Formula & Space group & System & Method & Remark & Result \\
\hline
BNbO4 & F-43m & +2% biaxial strain in the (001) plane & SevenNet-0 (machine-learned potential) & - & strain-induced change in total energy 4.728 meV per atom; avg. in-plane stress (+ = tension) 2.039 GPa \\
Cr-Fe-Pd compound Cr2FePd2 & Cmcm & - & MACE-MPA-0 (machine-learned potential) & doubtful: it relaxed to a cell whose proportions differ from the given one's by over 8% & heat of formation 0.1 eV per atom \\
CsKO2Cl & Cm & - & HSE06 & - & bulk modulus 16 GPa \\
Ba2LaZrO6 & C2/m & -2.4% uniaxial strain along [010], other dimensions held & HSE06 & - & calculated energy band gap 0.0 eV \\
SrPdO3 (strontium palladium oxide) & P63mc & - & PBEsol & - & average volume per atom 14 A^3/atom \\
NbRu3Si4 & R3 & - & HSE06 & - & lowest Γ-point phonon frequency excluding acoustic modes (imaginary reported as negative) 149.6 cm^-1 \\
KYS2 & R-3m & +2% biaxial strain in the (11-20) plane & r2SCAN+D3(BJ)-ATM & - & strain-induced change in total energy 6.307 meV per atom; avg. in-plane stress (+ = tension) 1.920 GPa \\
Cu4Ta3NbO12 (copper tantalum niobium oxide) & C2 & - & PBEsol & - & static dielectric constant 14 \\
Ru5Pt3 & Amm2 & - & PBEsol & - & Debye temperature from elastic constants 392.1 K \\
InAl5N4As2 & R3 & +2.4% biaxial strain in the (0001) plane & PBEsol & - & strain-induced change in total energy 13.46 meV per atom; avg. in-plane stress (+ = tension) 5.513 GPa \\
Rb2CuAuC4 (rubidium copper gold carbide) & Pmmm & 0.5 GPa & PBEsol & - & average volume per atom 25 A^3/atom \\
AgBS2 & I-42d & (001) in-plane biaxial strain of -1% & r2SCAN & - & average volume per atom 16 A^3/atom \\